Computed values

Ba3Sc2HfO9 (space group P-3m1) by HSE06 → highest O on-site moment magnitude within atom-centered spheres 0.44 Bohr magnetons
CaRhPdSn (space group F-43m) by r2SCAN → single-crystal elastic constant C11 121 GPa, single-crystal elastic constant C12 108 GPa, single-crystal elastic constant C44 44.1 GPa